DFT results

Task: estimate the r2SCAN meta-GGA result for Ge$_{P}$ (site 1 of 6) in Ga$_{3}$In$_{4}$P$_{6}$As (R3m) (site fraction 1/18).
Answer: ΔE$_{sub}$ 1.31 eV

Q: What does r2SCAN meta-GGA give for V$_{Ag}^{0}$ (site 3 of 4) in Al$_{7}$Ag$_{5}$ (Pm) (24 atoms per supercell)?
A: The electronic DOS in a window of about ±0.4 eV centered on the Fermi energy is 0.287 states/eV per atom.

Q: What does DFT (PBEsol) give for the (110) surface of AgSn4Se5 (I4/m) (13.0 Å film)?
A: The surface formation energy is 0.35 J m⁻².

Q: What does HISS give for Zn substituting for Pd (next to 4 Pd and 8 Pt) in IrPt4Pd3 (C2/m) (1 in 12)?
A: The electronic DOS in a window of about ±0.4 eV centered on the Fermi energy is 0.830 states/eV per atom.